LiCl in F-43m | r2SCAN | net magnetic moment: 0.00 μB per atom
orthorhombic Ti₂NaN₃ in Cmcm | HSE06 | theoretical least direct gap: 0.82 eV